Calculated properties

Q: What does r²SCAN give for ZnPdNiCa2 [No. 44]?
A: The states at the Fermi level per eV per atom of its element (Ca 3d) is 0.33, the states at the Fermi level per eV per atom of its element (Ni 3d) is 0.39, the states at the Fermi level per eV per atom of its element (Pd 4d) is 0.11 and the states at the Fermi level per eV per atom of its element (Zn 3d) is 0.010.

Task: estimate the r²SCAN result for AgGeBO4 [No. 82].
Answer: shear modulus 41.1 GPa, Young's modulus 111 GPa, Poisson ratio 0.35, density 5.08 g/cm³, hydrostatic bulk modulus 126 GPa and universal anisotropy index 0.29

Task: estimate the r²SCAN result for BiSc4Sb2Se [No. 10].
Answer: nearest neighbours (Sc–Se) 2.87 Å, nearest neighbours (Sc–Sb) 2.88 Å and nearest neighbours (Sc–Bi) 2.94 Å

Q: What does r²SCAN give for CuPt3As8 [No. 148]?
A: The states at Fermi level with spin-orbit coupling is 0.32 per eV per atom.

Q: What does r²SCAN give for Pd2YbSi [No. 62]?
A: The permittivity at 633 nm (ε1) is 0.99 and the permittivity at 633 nm (ε2) is 18.

Q: What does r²SCAN give for InIrMg [No. 131]?
A: The mean Bader charge (Mg) is 1.57 e, the mean Bader charge (Ir) is -1.87 e and the mean Bader charge (In) is 0.30 e.

Q: What does r²SCAN give for Ca5Ge3F [No. 140]?
A: The resistivity times mean free path along worst axis is 88.2 ×10⁻¹⁶ Ω m² and the spin polarisation of current is -62 %.

Q: What does r²SCAN give for ZnPd2Hf [No. 123]?
A: The width of hyperbolic range is 0.00 eV and the mean interband ε2 from 800 to 2500 nm is 31.

Task: estimate the r²SCAN result for RuV2B2 [No. 127].
Answer: magnetisation 0.16 T and spin polarisation at Fermi level 5 %

Q: What does r²SCAN+rVV10 shifted to the HSE06 gap give for TaOBr2 [C2/m]?
A: The refractive index at long wavelengths is 2.32, the electronic permittivity is 5.38, the refractive index at 589 nm is 2.50, the birefringence at long wavelengths is 0.351, the birefringence at 589 nm is 0.496 and the onset of direct absorption at 1 per μm is 2.16 eV.

Task: estimate the r²SCAN result for PtNi [No. 129].
Answer: bulk modulus 239 GPa

Task: estimate the r²SCAN result for Ni9TaSi2 [No. 123].
Answer: volume 10.9 Å³/atom

Q: What does r²SCAN+rVV10 give for BaMnGeS4 [Fdd2]?
A: The largest spin moment within a sphere is 4.17 μB, the mean spin splitting in the top 1 eV of filled states is 0.004 eV, the mean spin splitting in the bottom 1 eV of empty states is 0.009 eV and the best other order less best altermagnet is 1.2 meV per magnetic atom.

Q: What does r²SCAN give for In12AgSr4 [No. 229]?
A: The bulk modulus is 40 GPa.

Q: What does r²SCAN give for Li2CuUS4 [P2/m]?
A: The sizes of spin moments (with spin-orbit coupling, Cu) is 0.15 μB, the sizes of spin moments (with spin-orbit coupling, U) is 1.24 μB and the net spin moment (with spin-orbit coupling) is 0.92 μB per formula unit.

Q: What does r²SCAN+rVV10 give for Sr2GeSe4 [No. 4]?
A: The mean Bader basin volume (Sr) is 19.8 Å³, the mean Bader basin volume (Ge) is 14.7 Å³ and the mean Bader basin volume (Se) is 36.1 Å³.